Computed values

Compound  Space group  Case  Functional  Remark  Result  measured
RbZnSbI6  P312  -  HSE06  -  calculated smallest direct gap 3.062 eV  -
AgGa2Rh3  P2/m, #10  -  PBEsol  doubtful: it relaxed to a cell whose proportions differ from the given one's by over 8%  bulk modulus 203 GPa  -
2H-Se2W  -  pressurized to 4.5 GPa  HSE06+D3(BJ)  -  calculated smallest direct gap 2.053 eV  Se2W (2H, P63/mmc) at ambient pressure: smallest direct gap 1.71 eV (77 K, A exciton transition energy, exciton binding not added)
NbPt3Ta  Cmcm, #63  -  PBEsol  -  lowest optical phonon at the zone centre (negative if imaginary) 70.03 cm⁻¹  -
Zn4InGaO7  P63/mmc  +2.4% biaxial strain in the (0001) plane, other dimensions held  HSE06  -  calculated smallest direct gap 2.639 eV  -
Ga3InS2SeTe  Cm, #8  -  HSE06+D3(BJ)  -  calculated band gap 1.37 eV  -
Al2GaInP2Sb2  P2, #3  +2.4% biaxial strain parallel to (001)  r2SCAN  without LO-TO splitting  highest zone-center phonon frequency 363 cm⁻¹  -
Cu2Ti3  I4/mmm, #139  -  r2SCAN  -  lattice constant a 3.079 Å; lattice constant c 15.54 Å; density 6.103 g/cm³; mean distance to the nearest neighbour 2.622 Å; shortest distance from Cu to its first shell of neighbours 2.529 Å; longest distance from Cu to its first shell of neighbours 3.241 Å  -
YRu2GeSi  I4mm  -  PBEsol  -  lowest optical phonon at the zone centre (negative if imaginary) 129.3 cm⁻¹  -
ordered Ge2.5Sn0.5N4  R-3m, #166  -  PBEsol  -  elastic constant C33 467.3 GPa; elastic constant C44 137.2 GPa; Poisson's ratio (Hill average) 0.219; Vickers hardness (empirical estimate) 22.74 GPa; longitudinal speed of sound in a polycrystal 7.899 km/s; transverse speed of sound in a polycrystal 4.739 km/s  -
Cd3Pd2  P-3m1, #164  -  r2SCAN  -  lowest optical phonon at the zone centre (negative if imaginary) 82.26 cm⁻¹  -
Mo4N2PSn  P-6m2, #187  at the lattice parameters of Ti4SnPN2  PBEsol  -  density of states within about 0.2 eV of the Fermi level 0.772 states/eV per atom  -